Compound; Symmetry; System; Theory; Remark; Density of states within about 0.2 eV of the Fermi level [states/eV per atom]
Mo2Si6W; Fmmm, #69; (010) facet, slab thickness = 7.8 Å; DFT-PBEsol; -; 0.595
BaSr; P-3m1; (10-10) surface, 3.7 Å film; r2SCAN+SOC; doubtful; 2.128
InPd; -; slab cut parallel to the (001) plane, ≈10-Å-thick layer; DFT-HSE06; -; 0.267
Nb5Se4; I4/m, #87; (110) facet, slab thickness = 7.0 Å; DFT-HSE06; doubtful: the average over energy may be far from the value at the Fermi level itself, and can even change the other way; 0.486
Mo5Nb6Ru; Immm, #71; (001) facet, slab thickness = 20.3 Å; DFT-HSE06; -; 0.562
Ga2MoNb2; P4/mbm, #127; -; r2SCAN+SOC; -; 0.328
AgAl3Co2; P4/mmm, #123; -; MS-PBEl; -; 0.485
Ag4Zn3; I4/mmm, #139; (100) facet, slab thickness = 7.6 Å; DFT-r2SCAN; -; 0.316